Calculated properties

Calculations on an O atom (bonded to 2 In and 1 Ga at 1.91 to 2.11 Å) in low-density a-InGaZnO4 model with ρ = 5.24 g·cm⁻³ (melt-quench model no. 7, without defects) with r2SCAN (remark: such values missed their lab check; a learned potential made the glass) yield a quadrupole coupling C_Q of ¹⁷O of 5.73 MHz and a field-gradient asymmetry η of 0.58. Calculations on atomic Cl adsorbate on the Mo3Si(110) surface with Si termination with detailed balance with unit sticking on rev-vdW-DF2 (remark: this method missed its lab check on binding energies) yield a log10 of the desorption rate constant in s⁻¹ (200 °C) of -21.0, a log10 of the desorption rate constant in s⁻¹ (300 °C) of -14.9 and a log10 of the desorption rate constant in s⁻¹ (400 °C) of -10.6. With r2SCAN on r2SCAN+rVV10 geometries, we obtain for reacted 3-hexyne (turned into C7H13 (with CH3 from the slab, on Si)) on (101)-oriented α-cristobalite SiO2 with surface concentrations of 2.4 × 10¹⁴ OSi(CH3)3/cm² and 2.4 × 10¹⁴ OH/cm² (coverage = 0.61/nm2) (remark: one of several forms of this termination; other products may be lower) a shift of the vacuum level by the adsorbate (relative to the adsorbate-free surface) of -0.01 eV. Calculations on Pt(MeCp)Me3 adsorbed on Si(100)-(2×1), with one F on each dimer atom (adsorbed without dissociation, 0.85/nm²) with rev-vdW-DF2//r2SCAN+rVV10 (remark: not checked against measurements) yield an adsorption energy (negative if bound) of -0.44 eV. Calculations on a surface N atom (bonded to 3 H and Hf; donating 2 H bonds to O; 0.9 Å above the adsorbate-free surface's top heavy atom) beside reacted acetic acid (split into C2H3O2 (on Hf) and H (on N)) on aminated monoclinic HfO2(001), with 3.8 bridging NH2 and 3.8 bridging OH per nm² (coverage 0.95 per nm²) with HSE06 ΔSCF on r2SCAN+rVV10 geometries (remark: its lab check passed, but had no case like this; the surface is metastable, as it has a lower form; other products may be lower) yield a core-level N 1s binding energy (from the vacuum level of the adsorbate-free surface, calibrated to one measured line) of 404.34 eV. With RPBE//rev-vdW-DF2, we obtain for CH2CH_ad → CH2C_ad + H_ad on TiSi2(021) (C49 phase, Si termination, axes b > c > a) an activation barrier from the adsorbed reactant of 0.85 eV. With RPBE//rev-vdW-DF2, we obtain for the reaction Ru(CH2CHCHCH2)(PhEt)* + O* → Ru(CH2CHCCH2)(PhEt)* + OH* on Ru(10-15) (PhEt: ethylbenzene) (remark: this method puts whole depositions too far uphill) a reaction energy (each species adsorbed separately) of -0.69 eV. Calculations on randomly located tungsten vacancy defects (V_W) in tungsten carbide (space group P-6m2) (c = 5.9/100 per lattice site, or 12% relative to W sites only) with PBEsol (remark: some light atoms bonded to each other) yield a shortest distance from W to the nearest W of 2.74 Å, a shortest distance from W to the nearest C of 1.97 Å and a shortest distance from C to the nearest C of 1.43 Å. With PBE0-D3(BJ) on r2SCAN+rVV10 geometries, we obtain for one Ne atom in glassy Si2N2O (at the bottleneck of one cell, ring of 5 Si, 4 N and 1 O atoms, centered 2.07 Å from the nearest atom of the unperturbed glass, shortest contact Ne–N 2.31 Å) (remark: not checked against measurements; a learned potential made the glass) a barrier to permeation (highest point of the easiest path through the glass, relative to the free gas) of 1.91 eV and a barrier to diffusion (highest point of the easiest path through the glass, relative to the lowest site) of 1.82 eV. With LDA on r2SCAN+rVV10 geometries, we obtain for a free-standing (01-12) film of 8 cation layers cut from α (corundum, R-3c) Al2O3 (indexed on a 4.8 × 4.8 × 13.0 Å cell, with 3 H2O taken up on each face per 24 Å² cell) (remark: the same calculation in r2SCAN+rVV10 missed its lab check) a surface energy (mean of both faces, relative to the crystal and free H2O at 0 K) of -1.29 J/m² and an energy change from the bare film (per H2O taken up, negative if favorable) of -1.679 eV. With r2SCAN, we obtain for a Zn atom (bonded to 5 O; 3.87 Å from the defect) at interstitial H (charge -1; as a hydroxyl; nearest metals Zn at 2.4 Å, Zn at 2.4 Å, Zn at 2.6 Å, Zn at 2.6 Å and Zn at 3.3 Å) in Ga-Zn-O in the amorphous phase (Ga:Zn at. ratio 1:5) (remark: not checked against measurements; a learned potential made the glass; it may ionize in a larger cell; metals trap two of the electrons, and in HSE06 such forms are almost never as stable as charge +1; includes a lasting rearrangement of the glass; without the cell's charged background, about 0.2 eV higher per unit of positive charge; with the core hole its sign may differ) an initial-state Zn 1s binding-energy shift (relative to its element's mean in the defect-free film) of 0.25 eV and an initial-state Zn 1s binding-energy shift (relative to the same atom without the defect) of -0.14 eV. With PBEsol (partly with r2SCAN force constants) + T-matrix and Boltzmann transport, we obtain for substitutional P on the Ge site in rutile germanium dioxide (q = +1, w/o free-carrier scattering, directional avg.) (remark: the same calculation in r2SCAN missed its lab check on dopants that give free carriers; the defect's scattering is probably a little low) a threshold defect concentration (lowering the lattice thermal conductivity at 300 K by 10%) of 8.4e+19 cm⁻³. With r2SCAN+rVV10//rev-vdW-DF2, we obtain for the reaction Cu(s) + Zn(C2H5)2(g) → CuZn(s) + 3/2 C(s) + 5/2 CH4(g) (remark: this method missed its lab check, putting depositions too far uphill) an electronic reaction energy of -2.71 eV, a reaction free energy with each gas at 1 bar (200 °C) of -3.50 eV, a reaction free energy with each gas at 1 bar (300 °C) of -3.64 eV and a reaction free energy with each gas at 1 bar (400 °C) of -3.78 eV. With HSE06 + transition-state theory with r2SCAN prefactors, we obtain for oxygen vacancy in amorphous Ga–Zn–O (Ga:Zn = 1:1) (162-atom supercell, sample 7) (remark: a learned potential made the glass; not checked against measurements) a log10 of the defect's diffusivity in cm²/s (charge +2, at 100 °C) of -24.2, a log10 of the defect's diffusivity in cm²/s (charge +2, at 200 °C) of -19.2, a log10 of the defect's diffusivity in cm²/s (charge +2, at 300 °C) of -16.0 and a log10 of the defect's diffusivity in cm²/s (charge +2, at 400 °C) of -13.9. Calculations on interstitial Na in MgO (space group Fm-3m) (in the lowest form on its migration path) with r2SCAN (remark: a rival form or path lies close; not checked against measurements) yield a relaxation volume (charge +1, Fermi level at the valence band top) of 20.3 Å³ and a relaxation volume (charge +1, Fermi level at the conduction band bottom) of 30.1 Å³. With harmonic transition-state theory on optB88-vdW//rev-vdW-DF2, we obtain for the dissociation of Rh(acac)3* into Rh(acac)2* and acac* on Rh(111) with 7.6 preadsorbed H atoms per nm² (1.57 nm² cell, acac: acetylacetonate) (remark: the same calculation in rev-vdW-DF2 missed its lab check on clean surfaces' barriers; no saddle, and the path may rise further; may be too fast, as any rise to the separated fragments isn't counted) a log10 of the forward rate constant in s⁻¹ (200 °C) of 0.7, a log10 of the forward rate constant in s⁻¹ (300 °C) of 2.9 and a log10 of the forward rate constant in s⁻¹ (400 °C) of 4.5.